DFT results

Q: What does GGA-PBEsol give for La4MgAgPb2 (space group P4/mmm) (1 + 1 superlattice)?
A: The bulk modulus is 52 GPa.

Q: What does GGA-PBEsol give for BaIrS2 (space group Cmcm)?
A: The density of states within about 0.4 eV of the Fermi level is 0.455 states/eV per atom.